At the PBE0-D3(BJ) on r2SCAN+rVV10 geometries level, the reaction Zn-O + NH3 → Zn-NH2 + H-O of one molecule with one Zn-O bond in a-InGaZnO4 (at one 1.95 Å bond picked for a low transition state and for a low product, with the attacked Zn bonded to 4 O, and the leaving O to 2 Zn, 1 Ga and 1 In at angles of 90°, 104° and 157° to the bond) (remark: a learned potential made the glass; the attacked bond doesn't fully break; a higher saddle may lie on the way) shows a calculated gap of the cell at Γ (at the transition state) of 2.96 eV. At the PBE0-D3(BJ) on r2SCAN+rVV10 geometries level, the reaction Si-C + CH3OH → Si-OCH3 + H-C of one molecule with one Si-C bond in amorphous SiOCN with 11% H (modelled as Si40O40N18C10H14) (at one 1.88 Å bond picked as typical, with the attacked Si bonded to 2 O, 1 N and 1 C, and the leaving C to 2 H and 2 Si at angles of 106°, 106° and 129° to the bond) (remark: the glass is a bond-switching model) shows a calculated gap of the cell at Γ (before the molecule comes) of 6.04 eV, a calculated gap of the cell at Γ (with the molecule beside it, before it reacts) of 6.18 eV, a calculated gap of the cell at Γ (at the transition state) of 6.02 eV and a calculated gap of the cell at Γ (in the product) of 6.00 eV. According to PBE0-D3(BJ) on r2SCAN+rVV10 geometries, the reaction P-O + CH3OH → P-OCH3 + H-O of one molecule with one P-O bond in B/P co-doped amorphous silica (3 B and 2 P per 14 Si, Si28B6P4O75 supercell) (for cleavage of one 1.57 Å bond chosen for its low final-state energy, with attack on P bound to 4 O and the leaving O bridging 1 P and 1 Si at 151°) (remark: the glass is a bond-switching model) has a calculated gap of the cell at Γ (before the molecule comes) of 7.81 eV, a calculated gap of the cell at Γ (with the molecule beside it, before it reacts) of 6.48 eV and a calculated gap of the cell at Γ (in the product) of 7.88 eV. According to PBE0-D3(BJ) on r2SCAN+rVV10 geometries, the reaction Ga-O + NH3 → Ga-NH2 + H-O of one molecule with one Ga-O bond in a-Ga2O3 (one 1.79 Å bond screened for low saddle-point and product energies, nearest neighbours 4 O for the attacked Ga and 2 Ga for the leaving O, whose bond angle is 103°) (remark: a learned potential made the glass) has a calculated gap of the cell at Γ (before the molecule comes) of 4.58 eV and a calculated gap of the cell at Γ (with the molecule beside it, before it reacts) of 4.57 eV. At the PBE0-D3(BJ) on r2SCAN+rVV10 geometries level, the reaction Nb-O + HCl → Nb-Cl + H-O of one molecule with one Nb-O bond in amorphous Nb2O5 (at one 2.09 Å bond picked for a low transition state, with the attacked Nb bonded to 5 O, and the leaving O to 2 Nb at an angle of 127° to the bond) (remark: a learned potential made the glass; the molecule falls apart with no barrier; the attacked bond doesn't fully break) shows a calculated gap of the cell at Γ (in the product) of 4.84 eV. At the PBE0-D3(BJ) on r2SCAN+rVV10 geometries level, the reaction Ti-O + CH3OH → Ti-OCH3 + H-O of one molecule with one Ti-O bond in a-TiO2 (one site chosen for a low-lying TS, d(Ti–O) = 1.84 Å, ∠Ti–O–Ti = 101°, 6 O on the attacked Ti, 2 Ti on the leaving O) (remark: a learned potential made the glass) shows a calculated gap of the cell at Γ (before the molecule comes) of 4.97 eV, a calculated gap of the cell at Γ (with the molecule beside it, before it reacts) of 4.95 eV, a calculated gap of the cell at Γ (at the transition state) of 4.99 eV and a calculated gap of the cell at Γ (in the product) of 5.00 eV. According to PBE0-D3(BJ) on r2SCAN+rVV10 geometries, the reaction Si-O + NH3 → Si-NH2 + H-O of one molecule with one Si-O bond in a-HfSiO4 (at one 1.59 Å bond of the attacked SiO4 unit, selected for low transition-state energy, the leaving O bridging 1 Si and 1 Hf at an angle of 117°) (remark: a learned potential made the glass; the attacked bond doesn't fully break) has a calculated gap of the cell at Γ (at the transition state) of 6.01 eV and a calculated gap of the cell at Γ (in the product) of 6.79 eV. According to PBE0-D3(BJ) on r2SCAN+rVV10 geometries, the reaction Ge-Se + H2S → Ge-SH + H-Se of one molecule with one Ge-Se bond in a-GeSe2 (one representative site, d(Ge–Se) = 2.36 Å, ∠Ge–Se–Ge = 102°, attacked Ge bound to 4 Se, leaving Se to 2 Ge) (remark: a learned potential made the glass) has a calculated gap of the cell at Γ (before the molecule comes) of 2.59 eV, a calculated gap of the cell at Γ (with the molecule beside it, before it reacts) of 2.44 eV, a calculated gap of the cell at Γ (at the transition state) of 2.57 eV and a calculated gap of the cell at Γ (in the product) of 2.63 eV. At the PBE0-D3(BJ) on r2SCAN+rVV10 geometries level, the reaction Al-O + HBr → Al-Br + H-O of one molecule with one Al-O bond in amorphous Al2SiO5 (at one 1.81 Å bond picked as typical, with the attacked Al bonded to 4 O, and the leaving O to 3 Al at angles of 110° and 115° to the bond) (remark: a learned potential made the glass; the attacked bond doesn't fully break) shows a calculated gap of the cell at Γ (at the transition state) of 6.41 eV. At the PBE0-D3(BJ) on r2SCAN+rVV10 geometries level, the reaction Ta-N + HCl → Ta-Cl + H-N of one molecule with one Ta-N bond in a-Ta3N5 (one scissile bond of 1.94 Å chosen for a low-energy product, 5 N around the attacked Ta, 3 Ta around the leaving N at 100° and 102° to the scissile bond) (remark: a learned potential made the glass; the molecule falls apart with no barrier; the attacked bond doesn't fully break) shows a calculated gap of the cell at Γ (in the product) of 3.04 eV. At the PBE0-D3(BJ) on r2SCAN+rVV10 geometries level, the reaction Si-H + NH3 → Si-NH2 + H2 of one molecule with one Si-H bond in hydrogenated amorphous silicon, with 10% H (modelled as H12Si108) (at one 1.5 Å bond picked as typical, with the attacked Si bonded to H at 1.50, Si at 2.35, Si at 2.36 and Si at 2.36 Å, and the leaving H to 1 Si) (remark: a learned potential made the glass; the highest of 2 saddles) shows a calculated gap of the cell at Γ (at the transition state) of 2.42 eV. According to PBE0-D3(BJ) on r2SCAN+rVV10 geometries, the reaction Si-O + HCl → Si-Cl + H-O of one molecule with one Si-O bond in a-Si4O5N2 (single site chosen for a low-energy TS and product: bond length 1.64 Å, Si under attack bound to 3 O and 1 N, departing O bound to 2 Si with a bond angle of 94°) (remark: a learned potential made the glass) has a calculated gap of the cell at Γ (before the molecule comes) of 5.80 eV, a calculated gap of the cell at Γ (with the molecule beside it, before it reacts) of 5.82 eV, a calculated gap of the cell at Γ (at the transition state) of 5.96 eV and a calculated gap of the cell at Γ (in the product) of 5.77 eV. According to PBE0-D3(BJ) on r2SCAN+rVV10 geometries, the reaction Mg-O + NH3 → Mg-NH2 + H-O of one molecule with one Mg-O bond in a-CaMgSi2O6 (one representative 1.99 Å Mg–O bond, attacked Mg bonded to 5 O, leaving O bonded to 1 Si, 1 Mg and 1 Ca at 101° and 114° to the bond) (remark: a learned potential made the glass) has a calculated gap of the cell at Γ (before the molecule comes) of 6.39 eV and a calculated gap of the cell at Γ (with the molecule beside it, before it reacts) of 6.33 eV. At the PBE0-D3(BJ) on r2SCAN+rVV10 geometries level, the reaction Si-N + HCl → Si-Cl + H-N of one molecule with one Si-N bond in silicon-rich a-SiN:H ([H] = 13 at.%, cell composition Si52N56H16) (one representative bond, length 1.75 Å, reacting Si center with 1 H and 3 N neighbors, departing N with 3 Si at 108° and 133° relative to the bond) (remark: the glass is a bond-switching model; the highest of 2 saddles) shows a calculated gap of the cell at Γ (at the transition state) of 4.05 eV. According to PBE0-D3(BJ) on r2SCAN+rVV10 geometries, the reaction Si-C + H2S → Si-SH + H-C of one molecule with one Si-C bond in amorphous Si40C44H60 (SiC:H, [H] = 42 at.%) (one 1.9 Å bond, chosen for its low-lying saddle point, between the attacked Si (bonded to 4 C) and the leaving C (bonded to 4 Si, at 84°, 104° and 136° to the bond)) (remark: the glass is a bond-switching model) has a calculated gap of the cell at Γ (before the molecule comes) of 4.57 eV, a calculated gap of the cell at Γ (with the molecule beside it, before it reacts) of 4.58 eV, a calculated gap of the cell at Γ (at the transition state) of 4.10 eV and a calculated gap of the cell at Γ (in the product) of 4.58 eV. According to PBE0-D3(BJ) on r2SCAN+rVV10 geometries, the reaction Hf-O + H2 → Hf-H + H-O of one molecule with one Hf-O bond in amorphous Hf2Si2O5N2 (at one 1.96 Å bond picked for a low transition state, with the attacked Hf bonded to 4 O and 2 N, and the leaving O to 1 Si and 1 Hf at an angle of 131° to the bond) (remark: a learned potential made the glass) has a calculated gap of the cell at Γ (before the molecule comes) of 4.96 eV and a calculated gap of the cell at Γ (with the molecule beside it, before it reacts) of 5.04 eV. At the PBE0-D3(BJ) on r2SCAN+rVV10 geometries level, the reaction Zn-O + CH3OH → Zn-OCH3 + H-O of one molecule with one Zn-O bond in a-Zn2SiO4 (at one typical 2.01 Å bond of the attacked ZnO4 unit, leaving-group O attached to 1 Si and 3 Zn, its other bonds at 95°, 123° and 135° to this one) (remark: a learned potential made the glass) shows a calculated gap of the cell at Γ (before the molecule comes) of 4.85 eV, a calculated gap of the cell at Γ (with the molecule beside it, before it reacts) of 4.70 eV, a calculated gap of the cell at Γ (at the transition state) of 4.80 eV and a calculated gap of the cell at Γ (in the product) of 4.84 eV. According to r2SCAN+rVV10, the reaction Al-O + H2S → Al-SH + H-O of one molecule with one Al-O bond in amorphous LaAlO3 (at one 1.8 Å bond picked for a low transition state and for a low product, with the attacked Al bonded to 4 O, and the leaving O to 1 Al and 2 La at angles of 105° and 107° to the bond) (remark: a learned potential made the glass; the molecule falls apart with no barrier; the attacked bond doesn't fully break) has a calculated gap of the cell at Γ (in the product) of 4.06 eV. According to PBE0-D3(BJ) on r2SCAN+rVV10 geometries, the reaction Hf-O + H2S → Hf-SH + H-O of one molecule with one Hf-O bond in a-HfO2 (representative scissile bond of 2.48 Å, attacked Hf center 7-fold coordinated by O, departing O 3-fold by Hf, angled 96° and 138° from that bond) (remark: a learned potential made the glass; the molecule falls apart with no barrier; the attacked bond doesn't fully break) has a calculated gap of the cell at Γ (in the product) of 6.15 eV. At the r2SCAN+rVV10 level, the reaction Se-Se + HCl → Se-Cl + H-Se of one molecule with one Se-Se bond in a-As2Se3 (single bond picked as typical, 2.35 Å, attacked Se with Se/As neighbour counts 1/1, leaving Se with Se/As counts 1/1, angle 103° to the bond) (remark: a learned potential made the glass) shows a calculated gap of the cell at Γ (before the molecule comes) of 1.42 eV, a calculated gap of the cell at Γ (with the molecule beside it, before it reacts) of 1.36 eV, a calculated gap of the cell at Γ (at the transition state) of 0.61 eV and a calculated gap of the cell at Γ (in the product) of 1.32 eV. At the r2SCAN+rVV10 level, the reaction In-O + H2S → In-SH + H-O of one molecule with one In-O bond in a-In2O3 (representative scissile bond of 2.15 Å, attacked In center 6-fold coordinated by O, departing O 3-fold by In, angled 90° and 119° from that bond) (remark: a learned potential made the glass; the molecule falls apart with no barrier) shows a calculated gap of the cell at Γ (in the product) of 1.09 eV. According to PBE0-D3(BJ) on r2SCAN+rVV10 geometries, the reaction Si-C + HCl → Si-Cl + H-C of one molecule with one Si-C bond in hydrogenated amorphous silicon carbonitride (SiCN:H) with 21% H (modelled as Si46N32C26H28) (at one 1.92 Å bond picked as typical, with the attacked Si bonded to 1 H, 1 N and 2 C, and the leaving C to 4 Si at angles of 97°, 111° and 119° to the bond) (remark: the glass is a bond-switching model; this glass's gap and easiest reactions may be those of defects; the molecule splits at another bond first) has a calculated gap of the cell at Γ (in the product) of 4.61 eV. At the PBE0-D3(BJ) on r2SCAN+rVV10 geometries level, the reaction Zn-O + NH3 → Zn-NH2 + H-O of one molecule with one Zn-O bond in a-ZnSnO3 (at one 1.96 Å bond picked for a low product, with the attacked Zn bonded to 4 O, and the leaving O to 3 Zn and 1 Sn at angles of 98°, 109° and 148° to the bond) (remark: a learned potential made the glass) shows a calculated gap of the cell at Γ (before the molecule comes) of 3.13 eV and a calculated gap of the cell at Γ (with the molecule beside it, before it reacts) of 3.12 eV.